crystal & case & method & remark & BE(Zr 3d5/2) relative to E_vac of the surface prior to adsorption (single-line experimental calibration) [eV] \\
\hline
hydroxylated m-ZrO2(-111) at a bridging OH coverage of 4.5 nm⁻² & surface Zr atom (bonded to 6 O, and to O of the adsorbate; 1.8 Å below the adsorbate-free surface's top heavy atom) beside the adsorbed product of the step OH* + MeSO3H → O3SMe* + H2O, coverage 0.75 per nm² & PBEsol ΔSCF on r²SCAN+rVV10 geometries & its lab check passed, but had no case like this; its calibration, in a metal, may not carry over; the product may have lower forms; less sure for a transition metal in a compound & 186.00 \\